DFT results

TiPt<sub>4</sub>Al [Cmmm, #65], constrained to the TiCu<sub>4</sub>Al lattice
functional: HSE
near-Fermi-level density of states (DOS, window half-width ≈ 0.2 eV): 0.413 states/eV per atom

TiRh<sub>4</sub>Al<sub>3</sub> [P4/mmm, #123]
functional: r²SCAN
average volume per atom: 14 Å³ per atom

Hf3ZrO8 [P-4m2], -0.75% biaxial strain in the (100) plane
functional: LDA
average volume per atom: 11 Å³ per atom

SrSnHgO<sub>2</sub>Cl<sub>2</sub> [Cm, #8]
functional: r²SCAN
CBM effective mass: 0.88 m0

FeIr7 [Fm-3m]
functional: HSE
remark: not the ground state
highest spin moment of any atom: 3.740 μB
Poisson's ratio (Hill): 0.240
longitudinal sound velocity v<sub>l</sub> (polycrystalline): 5.626 km s⁻¹
transverse elastic wave velocity in the polycrystal: 3.291 km s⁻¹
Θ<sub>D</sub> (elastic): 451.6 K

Fe3PdO [Pm-3m]
functional: GGA-PBEsol
average volume per atom: 11 Å³ per atom

ZrPtSn [F-43m], +3% uniaxial strain along [001], other dimensions held
functional: GGA-PBEsol
strain energy: 11.99 meV atom⁻¹
σ (uniaxial, tension positive): 6.229 GPa

Ir<sub>4</sub>Cd<sub>4</sub>AlB [C2/m, #12]
functional: r²SCAN
formation enthalpy: -0.2 eV/atom

Ba<sub>6</sub>Bi<sub>3</sub>IBr<sub>2</sub> [C2/m, #12]
functional: r²SCAN
remark: doubtful
CBM effective mass: 0.41 m0

Y3Au2In [P4/mmm], -1% biaxial strain in the (100) plane
functional: PET-OMat-S (machine-learned potential)
strain energy: 1.460 meV atom⁻¹
mean biaxial stress (tension positive): -0.972 GPa

MgCd<sub>2</sub>ZnTe<sub>4</sub> [Pmm2, #25]
functional: HSE
computed electronic band gap: 2.0 eV

KPbIrH<sub>6</sub> [P3m1, #156]
functional: GGA-PBEsol
remark: doubtful
hole conductivity effective mass (directional harmonic mean): 1.312 m0

SiSH<sub>2</sub> [Cm, #8]
functional: rVV10
lattice parameter a: 5.800 angstrom
lattice constant b: 3.349 angstrom
ρ: 1.471 g/cm3
mean nearest-neighbour distance: 1.547 angstrom
β (conventional cell): 107.1 deg

NaCdIrH<sub>6</sub> [F-43m, #216]
functional: GGA-PBEsol
average volume per atom: 9 Å³ per atom

Ba<sub>2</sub>SrNb<sub>2</sub>O<sub>8</sub> [R-3m, #166]
functional: r2SCAN+D3(BJ)
remark: doubtful: it includes the strain energy of another functional's geometry
formation enthalpy: -3.2 eV/atom

Mg<sub>4</sub>Bi<sub>2</sub>AsPO<sub>12</sub> [Amm2, #38]
functional: LDA
remark: doubtful: it includes the strain energy of another functional's geometry
formation enthalpy: -2.4 eV/atom

K<sub>2</sub>SrSnTe<sub>4</sub> [I-42m, #121], -0.75% [100] uniaxial strain
functional: r²SCAN
average volume per atom: 37 Å³ per atom

RuTaCN [Amm2, #38]
functional: r2SCAN+SOC
formation enthalpy: -0.2 eV/atom

MgS<sub>2</sub>O<sub>6</sub> [R3, #146]
functional: DD-r2SCANH+SOC
computed minimum direct band gap: 10.05 eV

Ti<sub>6</sub>PtAu [Pm-3, #200], constrained to the Ti<sub>6</sub>PtIn lattice
functional: GGA-PBEsol
electrical resistivity at 300 K: 55 micro-ohm cm

CaLaSe<sub>2</sub> [R-3m, #166]
functional: SevenNet-l3i5 (machine-learned potential)
incompressibility: 55 GPa

Al<sub>3</sub>Se<sub>2</sub>S<sub>2</sub> [C2/m, #12]
functional: HSE
average volume per atom: 19 Å³ per atom

Y<sub>3</sub>AuAg<sub>2</sub> [P-3m1, #164]
functional: PET-OMAD-S (machine-learned potential)
incompressibility: 75 GPa

InAl2Sn [Fm-3m]
functional: AM05
computed electronic band gap: 0.0 eV